Computed values

Within r²SCAN+rVV10, the reaction ZnEt2 → ZnEt* + Et* (dissociative adsorption) on monolayer h-BN (1.35 nm² cell) (remark: not checked against measurements) is found to have an adsorption energy prior to reaction (negative values indicate binding) of -0.49 eV and an E_rxn of the product vs. separated reactants of 0.81 eV. The reaction NH3(g) → NH2* + H* (dissociative adsorption; NH2 goes to the Ge atom and H to the Sn atom) at neighbouring atoms of two dimers in one row (bare Ge and bare Sn) on 2×1 reconstruction of the clean Ge(001) surface (lateral cell area of 2.56 nm²) was studied in rev-vdW-DF2//r²SCAN+rVV10 (remark: not checked against measurements), where its adsorption energy prior to reaction, negative for binding equals -0.99 eV and its reaction energy with the separated reactants as the zero of energy, to the product equals -0.09 eV. Within r²SCAN+rVV10, the reaction O-WF5* + tBuOH → O-WF4(OtBu)* + HF (co-reactant's ligand exchange; following O-H* + WF6 → O-WF5* + HF; the grafted W is bonded to one O of the surface) on SiO2(101) (α-cristobalite, 4.9 single silanols/nm²) (lateral cell size 1.63 nm²) (remark: not checked against measurements) is found to have an adsorption energy prior to reaction (negative values indicate binding) of -1.01 eV, a reaction energy with reactants and products at infinite separation of -0.48 eV, a reaction energy ΔE from non-interacting reactants to adsorbed products, desorption not included of -0.66 eV and an energy cost of releasing the product molecule from the surface into the gas phase of 0.18 eV. Within r²SCAN+rVV10, the etch step (*Si)2(*SiI)SiI + Cl2(g) → (*Si)2SiICl + *SiICl (Cl2 breaking the Si-Si dimer bond) on (100) silicon with a 2×1 dimer reconstruction and every dimer atom singly I-terminated (1.18 nm² slab model) (remark: not checked against measurements; includes the strain of a crowded layer) is found to have a pre-reaction adsorption energy (negative = favorable) of -0.24 eV, a product energy minus the sum of the isolated reactant energies of 0.37 eV and a reaction energy from separated reactants to product at the most favorable site found of -0.27 eV.